Simulation summary

Crystal, Space group, Functional, Result, observed
WO2, I4/m, r2SCAN, formation energy -2.00 eV/atom, WO2 (P21/c): formation enthalpy = -590.1 kJ/mol
Mg5InTe6, R-3m, r2SCAN, net magnetic moment 0.00 μB/atom, -
Sc11Ni8Bi11, C2, r²SCAN+rVV10, formation energy -0.72 eV/atom, -
MgB2C2, Cmce, PBEsol, formation energy -0.14 eV/atom, -